Calculated properties

* amorphous InGaO_x (In/Ga = 1/5), In atom (neighbours O at 2.05, 2.09, 2.13, 2.18, 2.30 and 2.36 Å; nearest metal Ga at 2.99 Å; 2.71 Å from the defect) at an O vacancy with one H 3.1 Å away (charge 0; as a hydroxyl; the missing O was bonded to 1 In and 2 Ga; the metals nearest to the vacant site are Ga at 1.5 Å, Ga at 1.5 Å, Ga at 3.0 Å, In at 3.0 Å and In at 3.4 Å): r2SCAN meta-GGA (remark: not checked against measurements; a learned potential made the glass; this method's Ga and In couplings were 30 to 70% too small in two measured radicals; the isotropic part lacks core polarization; this form is never the stable one in HSE06) isotropic ¹¹⁵In hyperfine coupling 50.2 MHz, principal ¹¹⁵In hyperfine value (smallest in size) 48.7 MHz, principal ¹¹⁵In hyperfine value (middle in size) 49.3 MHz, principal ¹¹⁵In hyperfine value (largest in size) 52.6 MHz
* amorphous In-Ga-Zn-O (In:Ga:Zn = 2:3:1), In atom (neighbours O at 2.13, 2.14, 2.17, 2.25 and 2.30 Å; H at 1.94 Å; nearest metal In at 3.16 Å; 1.94 Å from the defect) at an O vacancy holding one H (charge 0; as H on metal; the missing O was bonded to 3 In; nearest metals In at 2.0 Å, In at 2.1 Å, Ga at 2.4 Å, In at 2.6 Å and Ga at 3.1 Å): HSE06 on r2SCAN geometries (remark: not checked against measurements; a learned potential made the glass; it may ionize in a larger cell; this method's Ga and In couplings were 30 to 70% too small in two measured radicals; the isotropic part lacks core polarization; this form is never the stable one in HSE06) isotropic ¹¹⁵In hyperfine coupling 285 MHz, principal ¹¹⁵In hyperfine value (smallest in size) 274 MHz, principal ¹¹⁵In hyperfine value (middle in size) 275 MHz, principal ¹¹⁵In hyperfine value (largest in size) 307 MHz
* amorphous InGaZnO$_{4}$, metal with the most spin at an O vacancy holding one H (charge 0; with one electron trapped on metals): LAK on r2SCAN geometries (remark: not checked against measurements; a learned potential made the glass; the isotropic part lacks core polarization; such forms are almost never the stable ones; most sites may ionize in a larger cell; some sites aren't minima in HSE06; some sites ionize in HSE06; some sites have a separate and much higher structure than the next lower charge's) isotropic ¹¹⁵In hyperfine coupling (mean over the 4 sites where it's bonded to 5 O) 2817 MHz